Sc2NiPtCu2Sn2 [P-4m2] | LAK (remark: doubtful: the cell and its end members may not have kept one structure) | mixing energy relative to ScPtCuSn and ScNiCuSn in the F-43m structure: 0.957 meV/atom